| Crystal | Symmetry | System | Theory | Highest phonon frequency at q = 0 for the cell used in the calculation [cm^-1] |
|---|---|---|---|---|
| CdO | Pnma | at the lattice parameters of HgO | rev-vdW-DF2 | 530.1 |